Computed values

With B2GP-PLYP-D3(BJ)//ωB97X-D3(BJ), we obtain for the gas-phase dissociative electron attachment e⁻ + YCl2(NHMe) → YCl2⁻ + NHMe (remark: not checked against measurements) a thermochemical threshold Eth(0 K) of 2.45 eV.

With transition-state theory on HSE06-D3(BJ)//r2SCAN+rVV10, we obtain for the reaction [C6H6N]* + Ru(tmm)(CO)3 → [C6H6N]Ru(tmm)(CO)2* + CO (Ru(tmm)(CO)3 = tricarbonyl(trimethylenemethane)ruthenium) at a full inhibitor layer of aniline (bound by aniline + OH* → C6H6N* + H2O; 4.5 per nm²) on a-Al2O3 with a surface OH coverage of 7.2 per nm² (in-plane cell area 1.11 nm², pressure of the gas 10 Pa) (remark: not checked against measurements; from a constrained structure, not a true saddle; one patch of a glass that a learned potential made; the slab has a lower form; with estimated vibrations) a log10 of the first-order rate constant for reaction of the adsorbed species, in s⁻¹, at 250 °C of -59.0.

Calculations on an O atom (bonded to 2 In and 1 Ga; 3.81 Å from the defect) at an O vacancy holding one H (charge +1; as H on metal; the missing O was bonded to 1 In, 1 Ga and 1 Zn; nearest metals Ga at 1.5 Å, Zn at 2.4 Å, In at 3.3 Å, Zn at 3.4 Å and Zn at 3.4 Å) in amorphous InGaZnO4 of low density (5.24 g/cm³) with r2SCAN (remark: such values missed their lab check; a learned potential made the glass) yield a ¹⁷O quadrupole coupling constant (C_Q) of 5.57 MHz and an electric-field-gradient (EFG) asymmetry η of 0.68.

Calculations on Br adatom on Si-terminated TaSi2(10-12) with rev-vdW-DF2 (remark: this method missed its lab check on binding energies) yield a harmonic Gibbs free energy of adsorption at 10 Pa and 200 °C of -2.16 eV, a harmonic Gibbs free energy of adsorption at 10 Pa and 300 °C of -1.95 eV and a harmonic Gibbs free energy of adsorption at 10 Pa and 400 °C of -1.74 eV.